Calculated properties

According to HSE06 on r2SCAN geometries, a Ga atom (with a share of the trapped electrons; neighbours O at 1.84, 1.84 and 2.00 Å; nearest metal Ga at 2.42 Å; 3.32 Å from the defect) at interstitial H (charge -1; as a hydroxyl; nearest metals Zn at 2.5 Å, Ga at 2.7 Å, In at 2.9 Å, Ga at 3.3 Å and Ga at 3.6 Å) in amorphous InGaZnO₄ with a low mass density of 5.24 g cm⁻³ (remark: such values missed their lab check; a learned potential made the glass; metals trap two of the electrons, and in HSE06 such forms are almost never as stable as charge +1; includes a lasting rearrangement of the glass) has a ⁷¹Ga C_Q of 26.8 MHz and an EFG tensor asymmetry of 0.35.